Crystal  Symmetry  Functional  Calculated band gap Eg [eV]
Ti3Co4Pt  R-3m  DFT (PBEsol)  0.00